Calculated properties

C20H16F2Ge (space group Cc); r2SCAN+rVV10; volume: 10.3 Å³/atom
orthorhombic Cs2AuH (space group Cmcm, #63); HSE06; calculated band gap: 0.57 eV
triclinic Co2As2O5 (space group P-1, #2); r2SCAN+U; mean Bader charge (Co): 1.41 e; mean Bader charge (As): 1.78 e; mean Bader charge (O): -1.27 e
Y2TaRh4Ge3 (space group P-4m2); r2SCAN; states at the Fermi level: 0.51 per eV per atom
monoclinic Au7GaAl2 (space group C2/c, #15); r2SCAN; calculated band gap: 0.00 eV
NdNiSn (space group Pnma); r2SCAN; electrons per atom (filled shells, Sn 5p): 3.0; band centre from the Fermi level (filled shells, Sn 5p): -2.38 eV
(NH3)2·H2O (space group P21/c); r2SCAN+rVV10; electrons per atom (filled shells, N 2p): 4.3; band centre from the valence band top (filled shells, N 2p): -3.69 eV; electrons per atom (filled shells, H 1s): 0.4; band centre from the valence band top (filled shells, H 1s): -5.56 eV; electrons per atom (filled shells, O 2p): 5.1; band centre from the valence band top (filled shells, O 2p): -2.79 eV
monoclinic RbRuS2 (space group C2/c, #15); r2SCAN+rVV10; calculated least direct gap: 0.21 eV
monoclinic Rb2Li4Gd4S9 (space group C2/m, #12); r2SCAN; nearest neighbours (Li–S): 2.38 Å; nearest neighbours (Gd–S): 2.72 Å; nearest neighbours (Rb–S): 3.34 Å
orthorhombic Pd8GaSn2 (space group Immm, #71); r2SCAN; field gradient Vzz (Ga): -1.20 ×10²¹ V/m²; field gradient's asymmetry (Ga): 0.33; quadrupole coupling size (Ga): 4.96 MHz; highest NQR line (Ga): 2.52 MHz; field gradient Vzz (Sn): -3.99 ×10²¹ V/m²; field gradient's asymmetry (Sn): 0.20
hexagonal CrCoAs (space group P-62m, #189); r2SCAN; mean Bader charge (Cr): 0.94 e; mean Bader charge (Co): -0.02 e; mean Bader charge (As): -0.92 e
trigonal BaSn(AsO4)2 (space group P-3, #147); r2SCAN; bulk modulus: 47 GPa
monoclinic NaPb2PuCl8 (space group P2/m, #10); r2SCAN+rVV10; energy of formation: -1.86 eV/atom
Ca7In3N2 (space group Cmmm); r2SCAN; shear modulus: 33.8 GPa; Young's modulus: 82.2 GPa; Poisson ratio: 0.22; density: 3.68 g/cm³; hydrostatic bulk modulus: 47.8 GPa; universal anisotropy index: 0.59
MgNbRuIr (space group F-43m); r2SCAN; interband ε2 (0.5 eV): 30; interband ε2 (0.75 eV): 30; interband ε2 (1 eV): 32; interband ε2 (1.25 eV): 34; interband ε2 (1.5 eV): 32; interband ε2 (2 eV): 29
monoclinic RbAgMn2Br6 (space group C2/c, #15); r2SCAN+U+rVV10; field gradient Vzz (Rb): -2.77 ×10²¹ V/m²; field gradient's asymmetry (Rb): 0.21; quadrupole coupling size (Rb): 8.95 MHz; highest NQR line (Rb): 4.51 MHz; field gradient Vzz (Ag): -5.51 ×10²¹ V/m²; field gradient's asymmetry (Ag): 0.04
triclinic C10H12IN3O (space group P-1, #2); r2SCAN+rVV10; distance to the next valence band: 0.05 eV
tetragonal Ba2PdIrO6 (space group I4/m, #87); r2SCAN; electrons per atom (filled shells, O 2p): 5.0; band centre from the valence band top (filled shells, O 2p): -3.28 eV
K2SeS5 (space group P1); r2SCAN+rVV10; calculated band gap: 1.46 eV
CaUTaO6 (space group P-31c); r2SCAN+U; electron density of states mass: 11 m_e; effective density of conduction states at 300 K: 8.6e+20 per cm³; distance to the next conduction band of its spin: 0.00 eV; distance to the conduction bottom of the other spin: 0.30 eV; hole density of states mass: 27 m_e; effective density of valence states at 300 K: 3.5e+21 per cm³
triclinic PtS6Cl2 (space group P-1, #2); HSE06; calculated band gap: 2.58 eV
wurtzite InBi; r2SCAN+rVV10; nearest neighbours (In–Bi): 2.90 Å
monoclinic Na3Sr2PaSe6 (space group C2/m, #12); r2SCAN+rVV10 shifted to the HSE06 gap; refractive index at long wavelengths: 2.24; electronic permittivity: 5.02; refractive index at 589 nm: 2.38; birefringence at long wavelengths: 0.051; birefringence at 589 nm: 0.060; Abbe number: 10
monoclinic Ca8ZnSn2 (space group C2/m, #12); r2SCAN; calculated band gap with spin-orbit coupling: 0.00 eV
tetragonal CaPd4As2 (space group P42/mnm, #136); r2SCAN; absorption of a small sphere in water (400 to 700 nm): 25 μm²/μm³; absorption of a small sphere in water (700 to 1350 nm): 5.5 μm²/μm³
rhombohedral Sr8AsP3Cl4 (space group R-3m, #166); r2SCAN+rVV10; electron mass (in the ab plane): 0.47 m_e; electron mass (along c): 0.46 m_e
LaY3Mg (space group C2/m); r2SCAN; net moment: 0.00 μB/atom
orthorhombic Ti3Rh2Cu (space group Cmmm, #65); r2SCAN (remark: metallic, and in good metals electrons carry most of the heat); bulk over shear modulus: 3.99; longitudinal sound speed: 5.61 km/s; transverse sound speed: 2.43 km/s; mean sound speed: 2.75 km/s; Debye temperature: 335 K; minimum lattice thermal conductivity: 0.98 W/(m K)
monoclinic RbCeBeSe3 (space group P21/m, #11); r2SCAN+rVV10; electron density of states mass: 16 m_e; effective density of conduction states at 300 K: 1.6e+21 per cm³; distance to the next conduction band of its spin: 0.00 eV; distance to the conduction bottom of the other spin: 0.19 eV; hole mass: 44 m_e; hole density of states mass: 17 m_e
tetragonal CePd6Bi (space group P4/mmm, #123); r2SCAN; mean Bader charge (Ce): 1.51 e; mean Bader charge (Pd): -0.34 e; mean Bader charge (Bi): 0.56 e
monoclinic LiAc2SbS6 (space group P21/c, #14); r2SCAN; electrons per atom (filled shells, S 3p): 4.7; band centre from the valence band top (filled shells, S 3p): -1.63 eV
monoclinic Bi4MgS7 (space group Cm, #8); GW (G0W0 from r2SCAN); calculated band gap: 1.85 eV